We ran PBEsol on Sr2NbTiO6 in P4/mmm, #123 (remark: doubtful: it includes the strain energy of another functional's geometry) and found that its enthalpy of formation is -3.25 eV per atom. When AlSc3O6 in R3 (+3% uniaxial strain along [0001]) is calculated with PET-MAD-S 1.6 (machine-learned potential), the cell volume per atom is 11.0 Å3/atom. We ran rVV10 on GeSnO2 in Cmc21 and found that its cell volume per atom is 17.1 Å3/atom. We ran r²SCAN on HfTiVN3 in I4mm, #107 (+2.4% biaxial (001) strain at constant perpendicular cell length) and found that its ⟨dNN⟩ is 2.077 Å, its shortest bond length from V to its first coordination sphere is 2.050 Å and its longest V–neighbour distance in the first coordination sphere is 2.301 Å. We ran PBEsol on GeSiAs2O in Cc, #9 (under biaxial strain of -2.4% in the (100) plane) and found that its cell volume per atom is 19.5 Å3/atom. When Cd3HgSe3Te in P3m1, #156 is calculated with r²SCAN (remark: doubtful: the gap is so narrow that the bands may be crossed or inverted), the calculated minimum direct energy gap is 0.081 eV. We ran rev-vdW-DF2 on PtCu5 in Cmmm, #65 and found that its DOS near EF (about ±0.2 eV) is 0.319 states/eV per atom. When PbNaAgSnSe4 in C2, #5 (P = 2 GPa) is calculated with r²SCAN, the electron effective mass is 0.46 m_0. We ran rVV10 on WMoS2Te2 in P-6m2, #187 (P = 6 GPa) and found that its cell volume per atom is 20.3 Å3/atom. We ran PBEsol on Ni3Sn2Sb2 in Cm, #8 and found that its shortest bond length from Ni to its first coordination sphere is 2.501 Å and its longest Ni–neighbour distance in the first coordination sphere is 2.836 Å. When Sc3FeC4 in Immm, #71 is calculated with PBEsol (remark: doubtful: it includes the strain energy of another functional's geometry), the enthalpy of formation is -0.52 eV per atom. We ran BLYP on Co2Pt2SiGe in Pm and found that its magnetization M is 0.18 Bohr magnetons per atom. When Mg4NSbCl2 in I-4m2, #119 is calculated with LDA, the cell volume per atom is 19.2 Å3/atom. We ran PET-OMAD-S (machine-learned potential) on GaAlSb2 in P-4m2, #115 (under biaxial strain of -1% in the (001) plane) and found that its lowest optical phonon frequency at Γ (imaginary shown as negative) is 60.16 cm^-1. When MgGeO3 (phase not stated) is measured, the formation enthalpy is -1208.3 kJ/mol (298 K). We ran RPBE on clinopyroxene MgGeO3 in C2/c (remark: doubtful: it includes the strain energy of another functional's geometry) and found that its enthalpy of formation is -1.93 eV per atom. We ran MACE-MPA-0 (machine-learned potential) on YSiGeNbS8 in I-4m2 and found that its lowest optical phonon frequency at Γ (imaginary shown as negative) is -42.52 cm^-1. When Cs2SiF6 in Fm-3m, #225 (in the Tl2SiF6 lattice) is calculated with PBEsol (remark: doubtful), the mh* (harmonic average over directions) is 6.019 m_0. We ran HSE03 on α-FeSO4 and found that its magnetization M is 0.67 Bohr magnetons per atom. We ran PBE on Sc5Al2N7 in R-3m, #166 (+1% [0001] uniaxial strain) and found that its electron effective mass is 0.30 m_0. We ran rVV10 on WMo3Se2Te6 in P3m1 (remark: doubtful) and found that its mh* (harmonic average over directions) is 0.720 m_0. When ZrNb3Si4 in Pmm2, #25 is calculated with PET-OMat-S (machine-learned potential), the enthalpy of formation is -0.38 eV per atom. We ran MACE-MPA-0 (machine-learned potential) on Pd7Al2Ga2 in P-6m2, #187 and found that its enthalpy of formation is -0.62 eV per atom. We ran r²SCAN on SiGe in P-6m2, #187 (under biaxial strain of -1.5% in the (10-10) plane) and found that its cell volume per atom is 20.8 Å3/atom. When CoAgCu2 in P4/mmm, #123 (P = 2.5 GPa) is calculated with r²SCAN+rVV10, the DOS near EF (about ±0.2 eV) is 0.420 states/eV per atom, the degree of spin polarisation around EF is -45.21 % and the maximum local spin moment is 1.905 μ_B.